Simulation summary

| Formula | Space group | System | Functional | Remark | Result | lab value |
|---|---|---|---|---|---|---|
| Rh7Sn | Fm-3m | - | DFT-PBEsol | - | calculated band gap 0.00 eV | - |
| AlTe | R3m | at 3 GPa | r2SCAN+D3(BJ) | - | lattice constant a 3.998 Å; lattice constant c 24.71 Å; density 4.503 g/cm³; mean distance to the nearest neighbour 2.577 Å; shortest distance from Al to its first shell of neighbours 2.518 Å; longest distance from Al to its first shell of neighbours 2.637 Å | - |
| ordered LuGaPSb₀.₅As₀.₅ | P2 | - | r2SCAN+rVV10 | - | formation energy -0.60 eV/atom | - |
| Pt2Ga2Al | P-3m1 | - | PET-OMat-S (machine-learned potential) | - | formation energy -0.73 eV/atom | - |
| TiYSb | P4/nmm | - | PET-MAD-S 1.6 (machine-learned potential) | - | elastic constant C44 43.07 GPa; Poisson's ratio (Hill average) 0.274; longitudinal speed of sound in a polycrystal 4.647 km/s; transverse speed of sound in a polycrystal 2.594 km/s; elastic Debye temperature 300.1 K | - |
| SnCdCu₂TeS₃ | Cm | - | PET-OMat-S (machine-learned potential) | - | formation energy -0.35 eV/atom | - |
| scheelite calcium tungstate | - | -2% uniaxial deformation along [001] | DFT-PBEsol | without LO-TO splitting | highest zone-center phonon frequency 906 cm-1 | unstrained CaWO4 (scheelite, I41/a): highest zone-centre phonon 912 cm⁻¹ (single crystal, Raman, Ag mode) |
| ordered In₀.₅Ga₀.₅P | Pmc2₁ | - | PET-MAD-S 1.6 (machine-learned potential) | - | mean lattice thermal conductivity at 300 K 47.92 W/(m K); mean lattice thermal conductivity at 300 K with a single isotope of each element 49.16 W/(m K) | - |
| Ti2VSn | Ama2 | - | DFT-PBEsol | without LO-TO splitting | highest zone-center phonon frequency 304 cm-1 | - |
| WYbF₆ | Fm-3m | - | DFT-HSE06 | - | calculated band gap 0.00 eV | - |
| CaCo₂SiPb | I4mm | - | DFT (LDA) | - | density of states within about 0.2 eV of the Fermi level 0.443 states/eV per atom | - |
| TaRb₂FrO₄ | I-42m | ε_biax = +1% in the (001) plane | PET-MAD-S 1.6 (machine-learned potential) | - | energy relative to the unstrained cell 0.548 meV/atom; mean in-plane stress, positive in tension 0.400 GPa | - |
| ordered CaCu₂Se₀.₅S₁.₅ | Cm | - | DFT-HSE06 | - | calculated smallest direct gap 2.178 eV | - |
| GaBNAs | P-6m2 | under an applied pressure of 1 GPa | LDA (VWN) | doubtful: the gap is so narrow that the bands may be crossed or inverted | calculated smallest direct gap 0.292 eV | - |
| TaCs₃S₄ | I-43m | - | DFT (LDA) | - | lowest optical phonon at the zone centre (negative if imaginary) 33.77 cm⁻¹ | - |
| PbCd2Te3 | Imm2 | - | DFT (LDA) | doubtful | hole mass (harmonic mean over directions) 0.471 m_e | - |